compound; space group; case; measured; theory; remark; result
IrPtSi2; P21/m; -; -; PBEsol; -; density of states within about 0.2 eV of the Fermi level 0.131 states/eV per atom
W14TaMo; I-42m; -; -; RPBE; doubtful: it includes the strain energy of another functional's geometry; energy of mixing from W7Mo and W7Ta in the P-4m2 structure -4.791 meV/atom
CdZn2SSe2; Cm; (010) surface, 8.1 Å film; -; PET-OMAD-S (machine-learned potential); -; surface energy 0.4 J/m²
Re2C; P63/mmc; neutral C vacancy, 24-atom cell; -; PBEsol; -; "mean outward shift of the defect site's first shell of neighbours -0.008 Å; largest shift of a host atom 0.028 Å"
alpha-Cs3Sb2Cl9; P321; substitutional Bi impurity at the Sb site, sublattice concentration 1/4; -; MACE-MPA-0 (machine-learned potential); -; substitution energy -0.5 eV
orthorhombic Ge2SSe; Pmc21; nanosheet, 3-layer; -; LDA; doubtful; electron affinity 4.1 eV
trigonal GaInSe2; P3m1; nanosheet, 3-layer; -; r2SCAN; doubtful; ionization potential 5.6 eV
monoclinic Mo3NbS3Se5; Pm; -; -; PBE+D3(BJ); -; formation energy -0.8 eV per atom
CoB; Pnma; (001) surface, 5.8 Å film; bulk CoB (Pnma): band gap 0 eV (a metal, no gap); PBEsol; -; calculated band gap 0.0 eV
ZrTiNO; R3m; -; -; SevenNet-0 (machine-learned potential); -; "shear modulus (Hill average) 63.41 GPa; Young's modulus (Hill average) 173.0 GPa; elastic constant C11 310.4 GPa; elastic constant C12 192.9 GPa; elastic constant C13 170.1 GPa; elastic constant C33 249.4 GPa"
GaBAl2N2P2; Pm; -; -; HSE06@PBE; -; calculated band gap 1.6 eV
monoclinic SiGe5N8; Pm; -; -; PET-OMat-S (machine-learned potential); -; volume 12 Å³ per atom
tetragonal AlCr4CuTe8; I-4m2; -; -; r2SCAN; doubtful: the moment doesn't fit the electron count, so bands are partly filled on this k-mesh; largest spin moment on one atom 3.142 μB
tetragonal BiCuOTe; P4/nmm; (100) surface plane, 4.1 Å thick film; -; PBE; -; work function 3.8 eV
trigonal Li3Na3Sb2; P3m1; (11-20) surface plane, 10.1 Å thick film; -; HSE06@PBE; -; calculated smallest direct gap 1.260 eV
Hf4ZrSe10; C2/m; sheet, 2 layers; -; r2SCAN+D3(BJ); -; hole mass (harmonic mean over directions) 0.200 m_e
monoclinic W2SSe3; C2/m; nanosheet, 1L; -; PBE+D3(BJ); doubtful; ionization potential 5.0 eV
Al2NP; R-3m; (11-20) surface, 9.4 Å film; -; PBEsol; -; work function 4.7 eV
rhombohedral Sr2N; R-3m; (11-20) surface plane, 3.9 Å thick film; -; PBE; -; surface energy 0.4 J/m²
TiSi4C5; R3m; Sb substituting for Si (site 2 of 4), 1 in 16; -; LDA; doubtful: it includes the strain energy of another functional's geometry; substitution energy 3.5 eV
tetragonal ZrCu2MgC2; P4/mmm; neutral missing Cu atom, 24-site supercell, all Δμ = 0 relative to the elemental phases; -; PET-MAD-S 1.6 (machine-learned potential); -; formation energy 2.0 eV
NiAs-type SnIr; P63/mmc; (10-10) surface plane, 10.4 Å thick film; -; PBE; -; work function 4.4 eV
orthorhombic SnHfO4; Cmmm; (100) surface plane, 13.4 Å thick film; -; PBE; -; ionization potential 7.5 eV
rhombohedral RbCsO6Cl2; R3m; -; -; PBE; -; mean electron effective mass 1.71 electron masses